Calculated properties

With r2SCAN meta-GGA, we obtain for the (110) face of Rb2AgNiF6 (Fm-3m, no. 225) (11.9 Å film) a surface energy of 0.53 J/m2.